Q: What does DD-PBE0 on HSE06 geometries give for Bi on Si's site in beta-Si3N4 (space group P63/m) (charge 0, spin 1/2, about Cs symmetry, nucleus: Bi with 4 N at 2.09 to 2.11 Å, part of the defect, 2.11 Å from the atom with the most spin) (remark: this charge is never the stable one; the isotropic part lacks core polarization)?
A: The isotropic ²⁰⁹Bi hyperfine coupling a is 24915 MHz and the anisotropic ²⁰⁹Bi hyperfine constant b (A∥ = a + 2b) is -38.7 MHz.

Q: What does PBEsol on HSE06 geometries give for Bi on Si's site next to Se on Si's site in diamond cubic Si (space group Fd-3m) (charge 0, spin 1/2, about C3v symmetry, nucleus: Bi with 3 Si at 2.62 to 2.63 Å and 1 Se at 3.16 Å, part of the defect, 3.86 Å from the atom with the most spin) (remark: probably depends on the cell's size; rough, as it's sensitive to the k-mesh; the isotropic part lacks core polarization)?
A: The isotropic ²⁰⁹Bi hyperfine coupling a is 259 MHz and the anisotropic ²⁰⁹Bi hyperfine constant b (A∥ = a + 2b) is 0.80 MHz.